## bare NiAl(110), F atom (bonded to 2 Al of the surface) of reacted ClF3 (split into Cl (on Al and Ni) and 3 × F (on Al)), coverage 1.08 per nm²
r2SCAN+rVV10 results
remark: other products may be lower
d<sub>min</sub>(F_ads–Al_surf): 1.84 Å
maximum F–Al bond distance to the substrate: 1.85 Å
z − z(top heavy atom of the adsorbate-free surface): 1.8 Å

## a-Al<sub>2</sub>O<sub>3</sub> with F coverage of 7.2 nm⁻², surface F atom (bonded to 2 Al; 0.1 Å above the adsorbate-free surface's top heavy atom) beside intact adsorbed WF6, surface coverage 0.90 nm⁻²
r2SCAN+rVV10 results
remark: one small patch, and a learned potential made the glass; the surface is metastable, as it has a lower form; a bond of the surface opens
shortest F–Al bond length: 1.77 Å
length of the longest fluorine–aluminum bond: 2.00 Å